Calculated properties

Mo2SeTe3 (#156), ε_biax = +0.75% in the (0001) plane by rev-vdW-DF2 -> volume 24 Å³/atom
LuYAl2O6 (#155), ε_biax = -2% in the (0001) plane by PBE -> volume 10 Å³/atom
spinel lithium zinc niobate, +1% biaxial strain parallel to (100), zero out-of-plane strain by PBEsol -> mean distance to the nearest neighbour 1.939 Å, shortest distance from Zn to its first shell of neighbours 1.967 Å, longest distance from Zn to its first shell of neighbours 1.983 Å
tantalum trialuminide (#65) by r2SCAN (remark: without LO-TO splitting) -> highest zone-center phonon 361 cm-1